* θ-aluminum(III) oxide, biaxially strained by +1% in the (001) plane: r2SCAN meta-GGA E(ε) − E(0) 2.488 meV per atom, direction-averaged in-plane stress σip (positive for tension) 4.257 GPa
* Cd2HgS2Te (space group #44), biaxially strained by +1.5% in the (010) plane: Stillinger-Weber (force field) E(ε) − E(0) 3.683 meV per atom, direction-averaged in-plane stress σip (positive for tension) 1.406 GPa
* lithium indium ditelluride (space group #164), +0.75% [11-20] uniaxial strain: r2SCAN+rVV10 E(ε) − E(0) 0.260 meV per atom, uniaxial stress σ (positive in tension) 0.409 GPa
* HfSnO4 (space group #15), biaxially strained by +0.75% in the (100) plane: r2SCAN+SOC E(ε) − E(0) 1.656 meV per atom, direction-averaged in-plane stress σip (positive for tension) 3.080 GPa
* Sc3In3Ga2N8 (space group P2/m), +1.2% biaxial strain in the (010) plane: r2SCAN+D3(BJ)+SOC E(ε) − E(0) 4.277 meV per atom, direction-averaged in-plane stress σip (positive for tension) 4.976 GPa
* ordered Mg0.5Zn0.5O (space group #187), ε_biax = +3% in the (10-10) plane, all other strains zero: rigid-ion Morse (force field) E(ε) − E(0) 17.82 meV per atom, direction-averaged in-plane stress σip (positive for tension) 8.014 GPa
* Cd6Te5Se (space group #8), biaxially strained by +0.75% in the (010) plane: bond-order (force field) E(ε) − E(0) 0.747 meV per atom, direction-averaged in-plane stress σip (positive for tension) 0.490 GPa
* MgAuZn2Se4 (space group #121), ε_biax = +2.4% in the (001) plane, all other strains zero: PET-OMAD-S (machine-learned potential) E(ε) − E(0) 9.299 meV per atom, direction-averaged in-plane stress σip (positive for tension) 2.489 GPa